OsAsSe (space group P2$_{1}$/c) / r2SCAN+rVV10 / crystal density: 10.69 g cm⁻³ / signed distance to the hull of all other phases (positive above): -60 meV/atom / cohesive energy (E$_{coh}$): 5.14 eV per atom [measured: density = 10.77 g/cm³ (arsenopyrite type, 298 K, X-ray density)]
CrTc$_{4}$Si$_{3}$ (space group I4/mcm) / DFT (r2SCAN) / crystal density: 8.38 g cm⁻³ / cohesive energy (E$_{coh}$): 5.75 eV per atom / DOS at E$_{F}$: 0.709 per eV per atom
YTaB4 (space group P6/mmm) / DFT (r2SCAN) / crystal density: 8.39 g cm⁻³ / cohesive energy (E$_{coh}$): 6.93 eV per atom / DOS at E$_{F}$: 0.148 per eV per atom
WTeSe (space group P6$_{3}$mc) / r2SCAN+rVV10 / crystal density: 9.40 g cm⁻³ / cohesive energy (E$_{coh}$): 4.85 eV per atom
KNaTaWO6 (space group R-3m) / DFT (r2SCAN) / crystal density: 7.13 g cm⁻³ / signed distance to the hull of all other phases (positive above): 20 meV/atom / cohesive energy (E$_{coh}$): 6.09 eV per atom / DOS at E$_{F}$: 0.16 per eV per atom
TlBiSb (space group P$\bar{6}$m2) / r2SCAN+rVV10 / crystal density: 9.88 g cm⁻³ / signed distance to the hull of all other phases (positive above): 65 meV/atom / cohesive energy (E$_{coh}$): 2.50 eV per atom / DOS at E$_{F}$: 0.45 per eV per atom
TiAuTl (space group F-43m) / DFT (r2SCAN) / crystal density: 11.62 g cm⁻³ / signed distance to the hull of all other phases (positive above): 221 meV/atom / cohesive energy (E$_{coh}$): 3.49 eV per atom
CsNbO3 (space group P21/c) / DFT (r2SCAN) / crystal density: 4.79 g cm⁻³ / signed distance to the hull of all other phases (positive above): -37 meV/atom / cohesive energy (E$_{coh}$): 5.86 eV per atom
Ra$_{2}$Pt$_{2}$Ag (space group Immm) / DFT (PBEsol) / crystal density: 11.87 g cm⁻³ / DOS at E$_{F}$: 0.37 per eV per atom
Pb$_{2}$In$_{2}$S$_{5}$ (space group C2/m) / DFT (r2SCAN) / crystal density: 5.83 g cm⁻³ / signed distance to the hull of all other phases (positive above): 36 meV/atom / cohesive energy (E$_{coh}$): 3.49 eV per atom
SrLa$_{5}$BiSe$_{7}$ (space group P1) / DFT (r2SCAN) / crystal density: 6.47 g cm⁻³ / signed distance to the hull of all other phases (positive above): 23 meV/atom / cohesive energy (E$_{coh}$): 5.14 eV per atom
GeSi5 (space group I-4m2) / r2SCAN+rVV10 / crystal density: 2.89 g cm⁻³ / signed distance to the hull of all other phases (positive above): 5 meV/atom / cohesive energy (E$_{coh}$): 4.69 eV per atom